* amorphous InGaZnO4 generated with a cooling rate of 270 K/ps, In atom (with a share of the trapped electrons; neighbours O at 2.15, 2.25, 2.31 and 2.47 Å; nearest metal In at 3.02 Å; 2.59 Å from the defect) at interstitial H (charge -1; as a hydroxyl; nearest metals Zn at 2.3 Å, In at 2.5 Å, In at 2.6 Å, In at 2.7 Å and In at 2.9 Å): r2SCAN ΔSCF (remark: not checked against measurements; a learned potential made the glass; metals trap two of the electrons, and in HSE06 such forms are almost never as stable as charge +1; without the cell's charged background, about 0.2 eV higher per unit of positive charge) In 3d core-level shift (CLS) from the mean In binding energy in the pristine film -0.14 eV
* c-silicon, Fe_i-Al_Si complex, charge +1, spin 2, about Cs symmetry, nucleus: Si with 3 Si at 2.35 to 2.36 Å, 1 Al at 2.46 Å and 1 Fe at 2.80 Å, 2.8 Å from the atom with the most spin: DD-PBE0 on HSE06 geometries (remark: the isotropic part lacks core polarization) isotropic hyperfine interaction with the ²⁹Si nucleus -9.51 MHz, axial spin-dipolar term b of the ²⁹Si A-tensor (A∥ = a_iso + 2b) -0.97 MHz
* SiOCH, modeled as methylated amorphous SiO2 with 2.8 Si-CH3 and 1.4 OH per nm², reaction [C4H10O3P]* + Ru(chd)(CO)3 → [C4H10O3P]Ru(chd)(CO)2* + CO (Ru(chd)(CO)3 = tricarbonyl(1,3-cyclohexadiene)ruthenium) at a full inhibitor layer of butylphosphonic acid (bound by BuPO3H2 + OH* → PC4H10O3* + H2O; 0.7 per nm²), A = 1.45 nm² per cell: ωB97M-V//r2SCAN+rVV10 (remark: not checked against measurements; one patch of a glass that a learned potential made; the slab may have a lower form) ΔE, separated reactants → adsorbed products 0.54 eV, reaction energy from the separated reactants to the separated products 0.73 eV
* the gas-phase reaction PCl2(NEtMe) → PCl2 + NEtMe: CCSD(T)//PBE0-D3(BJ) (remark: not checked against measurements) bond-breaking enthalpy at 298 K 304.4 kJ/mol